DFT results

Within PBE, a (11$\bar{2}$0) slab of ZnSiN$_2$ (zinc silicon nitride) (R3m) (9.3 Å thick film) is found to have a surface energy σ of 0.92 J m⁻².